Computed values

[PBE0-D3(BJ)/SMD//B3LYP-D4] cleavage of the Si–Si bond in the Si cluster model SiH(SiH3)2-SiH3 by HF in water, microsolvated by 2 additional H2O, c(etchant) = 1 mol/L, direct path without an adduct (remark: this method missed its lab check): Gibbs energy of the reactant complex relative to the separated reactants (25 °C) = 31.2 kJ/mol, Gibbs energy of the transition state relative to the separated reactants (Si-F forms, Si-Si breaks and 3 H transfers, 25 °C) = 137.8 kJ/mol, Gibbs energy of the product complex relative to the separated reactants (25 °C) = -8.9 kJ/mol
[HSE06 hybrid DFT] polar orthorhombic (Pca21) ZrO2 with C on 1.56% of the anion sites and compensating vacancies on 1.56% of the O sites, stress-free, Zr32CO62 cell (remark: not checked against measurements): calculated band gap (counting any defect levels) = 3.71 eV
[PBEsol on r²SCAN geometries] TiN(001)/m-HfO2(010)/TiN(001) stack, interstitial O (2.3 Å into the electrode from the electrode's outer plane; nearest its centre are O at 0.0 Å, Ti at 2.1 Å and Ti at 2.1 Å) in a stack (remark: atoms' shifts narrowly missed their lab check; one small model of the interface; the stack has a lower, rebuilt form; includes a wider rearrangement of the stack; atoms move off their sites): initial-state N 1s binding-energy shift caused by the defect (mean over 2 atoms 2.9 Å from the defect's centre, the lower in value of 2 sorts there) = -0.05 eV, initial-state N 1s binding-energy shift caused by the defect (mean over 4 atoms 2.9 Å from the defect's centre, the higher in value of 2 sorts there) = 0.04 eV, initial-state N 1s binding-energy shift caused by the defect (one atom 3.0 Å from the defect's centre) = 0.08 eV, initial-state N 1s binding-energy shift caused by the defect (mean over 2 atoms 3.1 Å from the defect's centre) = -0.03 eV
[BEEF-vdW on rev-vdW-DF2 geometries] bare Ru(0001) surface, ordered monolayer of the thiol C6HF5S (R-SH → RS* + ½ H2, R = pentafluorophenyl), 2-molecule cell, 3.17 molecules/nm² (remark: not checked against measurements): work function of the uncoated surface = 5.23 eV
[optB88-vdW//rev-vdW-DF2] CH3CH(CH3)OH/Mo(110) with 2.3 EtCp nm⁻² preadsorbed, surface cell area 1.75 nm² (remark: the same calculation in rev-vdW-DF2 missed its lab check on clean surfaces): adsorption energy (negative if bound) = -0.77 eV
[r²SCAN molecular dynamics] bare (-111)-oriented monoclinic HfO2 surface, one impact of a neutral 25 eV Br atom, normal impact, aimed 0.1 Å from the top Hf atom, perpendicular distances of the path 1.69 Å to O level with the top and 0.10 Å to Hf 0.9 Å below the top, slab temperature 0 K (remark: not checked against measurements; one trajectory, not a mean): number of the slab's bonds left broken = 0.00
[optB88-vdW//rev-vdW-DF2] reaction Al(N(CH3)2)(MeCp)* → Al(MeCp)* + N(CH3)2* on Al-terminated D023-ZrAl3(110) (remark: this method puts whole depositions too far uphill): reaction energy (each species adsorbed separately) = -0.08 eV
[HISS] O-vacancy center near the interface of a nitrided SiO2 gate dielectric on polar-oriented 4H-SiC, 2.3 Å into the amorphous SiO2 from interface 1, the Si face, (0001), of 4H-SiC against nitrided SiO2, total charge 0, reaction: among the atoms of Si-Si + HF, a step that breaks Si-Si and F-H and forms Si-H, Si-H and Si-F (remark: one path at one site in one model; not checked against measurements): reaction energy (final less initial state) = 0.04 eV
[RPBE on r²SCAN geometries] IrSi (Pnma), Rh migration by the vacancy mechanism, on Ir's site, paired with a vacancy of Ir, axes b < a < c, rich limits set by the pure elements or spontaneous vacancies, ignoring other compounds (remark: the same calculation in r2SCAN missed its lab check; an upper bound; diffusion in real samples may be far faster): activation energy of diffusion with equilibrium vacancies (Ir-rich) = 4.20 eV, activation energy of diffusion with equilibrium vacancies (Si-rich) = 2.87 eV
[r²SCAN with a full core hole] amorphous Ga2O3, O atom (of a hydroxyl; neighbours Ga at 1.86 Å (which has 4 O), Ga at 1.95 Å (5 O); H at 1.009 Å; 1.01 Å from the defect) at interstitial H (charge +1; as a hydroxyl; nearest metals Ga at 2.4 Å, Ga at 2.4 Å, Ga at 2.6 Å, Ga at 2.7 Å and Ga at 3.4 Å) (remark: such values missed their lab check; a learned potential made the glass): shift of the onset of the O K-edge absorption (relative to the same atom without the defect) = 2.71 eV, shift of the centroid of the O K-edge absorption (relative to the same atom without the defect) = 1.26 eV
[HSE06 + one-dimensional multiphonon theory] θ-Al2O3 (C2/m), Hf on Al's site, on the Al site with 6 O neighbours at a mean 1.93 Å, net spin 1 μB at charge 0 and 0 μB at charge -1 (remark: such values missed their lab check badly, and real capture can be far faster): direct multiphonon capture cross-section at 300 K (electron capture at charge 0) = 1.6e-15 cm², direct multiphonon capture cross-section at 150 K (electron capture at charge 0) = 5.7e-16 cm², direct multiphonon capture cross-section at 450 K (electron capture at charge 0) = 3.2e-15 cm², direct multiphonon capture coefficient at 300 K (electron capture at charge 0) = 3.1e-08 cm³/s, activation energy of the capture cross-section near 300 K (electron capture at charge 0) = 0.04 eV
[GGA-PBEsol] Al3Nb (I4/mmm), D0₂₂, equal biaxial tensile strain within the (100) plane, zero stress along the plane normal (remark: not checked against measurements; in r2SCAN an instability sets in before the peak): ideal biaxial strength (first peak of the true stress) = 16.3 GPa, engineering biaxial strain at the peak stress = 11 %
[HISS] N on O's site near the interface of amorphous Al2O3 on β-Ga2O3(-201), at a depth of 3.3 Å inside the β-Ga2O3, measured from interface 1 (remark: one site in one model; shallow levels aren't counted; includes a wider rearrangement of the stack; a more oxidized form may be more stable; a charge that is stable in HSE06 wasn't tried in r2SCAN): stable charge with the Fermi level at the VBM of β-Ga2O3 = 5 e, stable charge with the Fermi level at the CBM of β-Ga2O3 = -1 e
[HISS] Si-site P complexed with H in the vicinity of the Si(001)–Si4O5N2 interface, in the silicon, 3.5 Å away from interface 1 (remark: one site in one model; a metastable level in HSE06; its depth differs with its charge; the same calculation in HSE06 missed its lab check): transition level above valence band of Si (+2/+1) = 0.91 eV, transition level above valence band of Si (+1/0) = 0.17 eV
[a mean-field microkinetic model on rev-vdW-DF2 (worse than guessing on published processes)] thermal Cu ALD on a Cu(111) surface with [Cu(Me-amd)]2 as precursor and H2O2 as co-reactant, doses: 10 Pa for 2 s then 100 Pa for 10 s, with 5 s purges, Me-amd: N,N'-dimethylacetamidinate (remark: this model missed its lab check; the precursor already loosens a ligand as it lands; the model has no sink for the precursor's carbon, so any that stays limits growth; saturation is unsure, as dense layers rebuild the surface; unlimited, CVD-like growth from an endless supply of gas; not yet steady): net Cu growth per cycle (200 °C) = 150 atoms/nm²
[GGA-PBEsol] β-Si3N4(0001) with surface densities of 6.0 nm⁻² for OH and 6.0 nm⁻² for NH, band of the rock of CH3 bonded to N (the 2nd highest in wavenumber of 3 such; 3 modes per cell) at the reacting site after the step O-H* + Hf(NMe2)4 → O-Hf(NMe2)3* + HNMe2, cell area 1.5 nm² (remark: not checked against measurements; the product may have lower forms; rough, from few k-points): infrared intensity (per cell, summed over both in-plane directions) = 3.0 km/mol